Computed values

amorphous In-Ga-Zn oxide (In:Ga:Zn = 3:2:1), O atom (bonded to 2 In, 1 Ga and 1 Zn; 3.83 Å from the defect) at an O vacancy (charge +2; the missing O was bonded to 1 In, 1 Ga and 2 Zn; nearest metals Ga at 2.3 Å, Zn at 2.3 Å, Zn at 2.5 Å, In at 2.6 Å and Zn at 3.1 Å) by r²SCAN (remark: not checked against measurements; a learned potential made the glass; without the cell's charged background, about 0.2 eV higher per unit of positive charge; with the core hole its sign may differ) => O 1s binding energy shift in the initial-state approximation, relative to the O mean in the pristine film 0.15 eV, initial-state O 1s core-level binding energy shift relative to the same atom in the defect-free structure 0.17 eV